We ran RPBE ΔSCF on r2SCAN+rVV10 geometries on a surface Ni atom (bonded to 4 Si, and to C and Ni of the adsorbate; 0.3 Å above the adsorbate-free surface's top heavy atom) beside reacted Ni(CO)4 (split into C3NiO3 (on Ni and Si) and CO (on Ni)) on clean (010) face of orthorhombic NiSi (Pnma, shortest axis b) (coverage 0.89 per nm²) (remark: its lab check passed, but had no case like this; the thin slab distorts; the surface is metastable, as it has a lower form; other products may be lower) and found that its XPS chemical shift of Ni 2p3/2 from the substrate component is -0.19 eV.